First-principles data

| formula | space group | functional | remark | energy of mixing from BaRhIrSn2 and BaRhCuSn2 in the I-4m2 structure [meV/atom] |
|---|---|---|---|---|
| Ba3Rh3Cu2IrSn6 | F222 | PET-MAD-S 1.6 (machine-learned potential) | doubtful: the cell and its end members may not have kept one structure | -1.003 |